Calculated properties

| formula | case | functional | remark | log10 of the surface mass-transport diffusivity δD (cm³/s) at 100 °C along [010], stoichiometric crystal | log10 of the surface mass-transport diffusivity δD (cm³/s) at 300 °C along [010], stoichiometric crystal | log10 of the surface mass-transport diffusivity δD (cm³/s) at 400 °C along [010], stoichiometric crystal |
|---|---|---|---|---|---|---|
| adsorbed atomic W on Si/W-terminated WSi₂(103) (C11b phase) | unreconstructed surface | PBEsol + transition-state theory with r2SCAN vibrations | the same calculation in r2SCAN missed its lab check on pure metals' adatoms; its lowest form is W on Si's site plus Si adatom; this ideal face wouldn't be stable in equilibrium; may not be converged with the cell's size | -40.7 | -29.7 | -26.7 |